Crystal, Symmetry, Case, Theory, Remark, Result
HfRuSi, P-62m, -, r2SCAN+rVV10, -, volume 15.4 Å³ per atom
TlBiF4, R-3m, -, r²SCAN, -, formation energy from the elements -2.35 eV/atom
Tl2Sn2S3, C2/c, -, r2SCAN+rVV10, -, electron effective mass m* 0.32 m₀
BaYAgS3, C2/m, -, "an independent-particle absorption spectrum (r2SCAN, shifted to HSE06's gap)", -, high-frequency dielectric constant ε∞ in the independent-particle approximation 5.77; static birefringence Δn (IPA) 0.023; n(0) (IPA) 2.40; polarization anisotropy of the absorption onset 0.94 eV; theoretical absorption onset offset E_onset − Eg 0.77 eV
Na3TeF, Pm-3m, -, HSE06+D3, -, magnetic moment per atom 0.00 μB/atom
CaO, -, "temperature: 300, bands: hse06, carriers: holes, doping: 19", "AMSET (r2SCAN's bands fitted to HSE06's, with spin-orbit coupling)", -, "μh (AMSET, 300 K) 14 cm²/Vs; hole mobility μh at 300 K along the second-highest-mobility axis (AMSET) 14 cm²/Vs; ratio of POP to total scattering rate for holes in the pristine crystal at T = 300 K 92 %; intrinsic hole–polar-phonon scattering rate at 300 K 74.0 per ps; hole drift mobility μ computed using AMSET at a carrier density of 10¹⁹ cm⁻³ and 300 K 14 cm²/Vs; electrical conductivity σ computed with AMSET for 10¹⁹ cm⁻³ hole doping at 300 K 23 S/cm"
LaAu2Al, Fm-3m, -, r²SCAN, -, magnetic moment per atom 0.00 μB/atom
ZrSnS4, P2/m, -, r2SCAN+rVV10, without LO-TO splitting, maximum zone-center phonon frequency (no LO-TO splitting) 336 1/cm